HSE06 predicts that SrGaP [P4/nmm, tetragonal] has a V/N of 27.4 Å³/atom.